Computed values

L12 TiRh<sub>3</sub>, substitutional As impurity at the Ti site, sublattice concentration 1/8 by GGA-PBEsol => density of states N(E) averaged over approximately E<sub>F</sub> ± 0.4 eV 0.842 states/eV per atom
Ca<sub>2</sub>Cu<sub>4</sub>Zn<sub>3</sub>Al (space group P-4m2) by WC => density of states N(E) averaged over approximately E<sub>F</sub> ± 0.4 eV 0.437 states/eV per atom
stannite-type CuMn<sub>2</sub>InSe<sub>4</sub>, neutral Mn interstitial, 32-atom host supercell by DFT-LDA => cell spin magnetic moment 5 μB, maximum site-projected spin moment 4.522 μB
Sr<sub>2</sub>Au<sub>2</sub>Bi(110) surface (space group Cmmm), thickness t = 13.5 Å by r²SCAN+SOC => density of states N(E) averaged over approximately E<sub>F</sub> ± 0.2 eV 0.330 states/eV per atom
Au<sub>8</sub>Zn<sub>2</sub>Sn (space group C2/m) by GGA-PBEsol => average volume per atom 17.0 Å3/atom
MgSc2InN (space group P4/mmm), neutral H interstitial, 30-atom cell, from the pure elements by SevenNet-0 (machine-learned potential) => ΔE<sub>f</sub> -0.44 eV
Ta<sub>8</sub>Mo (space group I4/mmm) by PET-MAD-S 1.6 (machine-learned potential) => average volume per atom 17.9 Å3/atom
Nb<sub>2</sub>WMo<sub>8</sub> (space group C2/m) by MACE-MPA-0 (machine-learned potential) => lowest optical-branch frequency at the BZ center (negative for an imaginary mode) 107.5 cm^-1
Ir<sub>8</sub>Co (space group I4/mmm) by GGA-PBEsol => density of states N(E) averaged over approximately E<sub>F</sub> ± 0.4 eV 1.035 states/eV per atom
ZrTeSe<sub>4</sub> (space group C2/m), two-dimensional structure, N = 2 layers by r²SCAN+D3(BJ) (remark: doubtful) => average electron effective mass 0.17 m0
RbNa<sub>2</sub>Bi(110) surface (space group Fm-3m), thickness t = 16.9 Å by HSE => surface formation energy 0.25 J/m^2
MgYCuP<sub>2</sub> (space group P3m1), substitutional In impurity at the Mg site, sublattice concentration 1/9 by GGA-PBEsol (remark: doubtful) => substitution energy 1.61 eV
AlNbO4 (space group F-43m), neutral Al vacancy, 24-atom cell by DFT-LDA => cell spin magnetic moment 3 μB, maximum site-projected spin moment 0.343 μB
MgTi<sub>4</sub>N<sub>5</sub>(001) surface (space group Immm), thickness t = 14.9 Å by GGA-PBEsol => workfunction 3.33 eV
CsK2CdF5 (space group Immm), neutral F vacancy (next to 1 Cd), 36-atom cell by HISS => computed largest E<sub>g</sub> near the Fermi energy 4.757 eV, computed HOMO-LUMO gap 1.640 eV, cell spin magnetic moment 1 μB, maximum site-projected spin moment 0.127 μB
Ta<sub>5</sub>Rh (space group P4/mmm) by PET-OMAD-S (machine-learned potential) => average volume per atom 17.0 Å3/atom